Computed values

| crystal | symmetry | method | remark | result |
|---|---|---|---|---|
| Hf₂AlKO₆ | Amm2, #38 | r²SCAN | - | ΔHf -3.15 eV/atom |
| Ga₂InSb₃ | P3m1, #156 | PBEsol | doubtful | C44 22.95 GPa; polycrystalline Poisson's ratio ν (Hill average) 0.292; hardness (Vickers, empirical estimate) 3.470 GPa; vL (polycrystal) 3.738 km s⁻¹; polycrystalline shear wave velocity 2.025 km s⁻¹; Debye temperature (elastic) 215.1 K |